DFT results

* 5-atom Co cluster on CH₃-terminated Si(111), with one CH₃ per top-layer Si atom, best structure from the search, no reaction with the substrate: r²SCAN+rVV10 (remark: this method missed its lab check; an atom lies within the surface; may include a change of the surface itself; includes the cost of raising sunken adatoms to the surface; rests on an intact structure that is metastable against reacting with the surface) −E_form per atom of the adsorbed cluster, relative to isolated adatoms (positive = stable) -0.30 eV, energy to remove one atom from the cluster as an isolated adatom -1.15 eV
* Cu5/Pt(111), best structure from the search, no reaction with the substrate: RPBE (remark: the same calculation in r2SCAN+rVV10 missed its lab check) −E_form per atom of the adsorbed cluster, relative to isolated adatoms (positive = stable) 0.15 eV, energy to remove one atom from the cluster as an isolated adatom 0.27 eV, energy per metal atom referenced to the bulk phase of the metal 0.10 eV, average energy per atom needed to remove all atoms of the cluster from the surface to vacuum as free atoms 2.94 eV, dissociation energy into adsorbed 3-atom and 2-atom clusters 0.40 eV
* Mo3/Cu(111), best structure from the search, no reaction with the substrate: r²SCAN+rVV10 (remark: this method missed its lab check) −E_form per atom of the adsorbed cluster, relative to isolated adatoms (positive = stable) 1.28 eV, energy to remove one atom from the cluster as an isolated adatom 1.80 eV, energy per metal atom referenced to the bulk phase of the metal 2.17 eV, average energy per atom needed to remove all atoms of the cluster from the surface to vacuum as free atoms 3.81 eV
* 3-atom Mo nanocluster on the (0001) face of 4H-SiC, with one hydrogen atom bound to each outermost silicon atom, most stable structure found, including reactions with the surface: rev-vdW-DF2 (remark: the same calculation in r2SCAN+rVV10 missed its lab check; it reacts with the surface, and a lower structure may well be missing) −E_form per atom of the adsorbed cluster, relative to isolated adatoms (positive = stable) 2.06 eV, energy per metal atom referenced to the bulk phase of the metal 2.62 eV, average energy per atom needed to remove all atoms of the cluster from the surface to vacuum as free atoms 4.14 eV
* GaN(101̄0)-supported Co_4 cluster (bare support), best structure from the search, no reaction with the substrate: r²SCAN+rVV10 (remark: this method missed its lab check; the flat form isn't level) −E_form per atom of the adsorbed cluster, relative to isolated adatoms (positive = stable) 0.63 eV, energy to remove one atom from the cluster as an isolated adatom 0.83 eV, average energy per atom needed to remove all atoms of the cluster from the surface to vacuum as free atoms 3.43 eV, dissociation energy into adsorbed 2-atom and 2-atom clusters 0.75 eV
* nickel cluster (n = 2) on a bare theta-phase TaN(0001) substrate with an tantalum-terminated surface, best structure from the search, no reaction with the substrate: r²SCAN+rVV10 (remark: this method missed its lab check; the program warned about an electronic state; the slab's magnetism may be an artefact) −E_form per atom of the adsorbed cluster, relative to isolated adatoms (positive = stable) 0.00 eV, energy to remove one atom from the cluster as an isolated adatom 0.01 eV, energy per metal atom referenced to the bulk phase of the metal -0.12 eV, average energy per atom needed to remove all atoms of the cluster from the surface to vacuum as free atoms 4.97 eV
* Al_6 on α-Al₂O₃(0001) with 15.3 μ-OH per nm² (hydroxylated surface), best structure from the search, no reaction with the substrate: HSE06+D3(BJ)//r²SCAN+rVV10 (remark: the same calculation in r2SCAN+rVV10 missed its lab check; rests on an intact structure that is metastable against reacting with the surface) −E_form per atom of the adsorbed cluster, relative to isolated adatoms (positive = stable) 1.13 eV, average energy per atom needed to remove all atoms of the cluster from the surface to vacuum as free atoms 2.57 eV, dissociation energy into adsorbed 4-atom and 2-atom clusters 3.06 eV
* Ru_6 on a bare (110)-oriented rutile TiO₂ substrate, best structure from the search, no reaction with the substrate: r²SCAN+rVV10 (remark: this method missed its lab check; depends on the slab's thickness) −E_form per atom of the adsorbed cluster, relative to isolated adatoms (positive = stable) 1.94 eV, energy to remove one atom from the cluster as an isolated adatom 2.94 eV, energy per metal atom referenced to the bulk phase of the metal 2.22 eV, average energy per atom needed to remove all atoms of the cluster from the surface to vacuum as free atoms 4.45 eV, dissociation energy into adsorbed 4-atom and 2-atom clusters 3.37 eV, dissociation energy into adsorbed 3-atom and 3-atom clusters 3.63 eV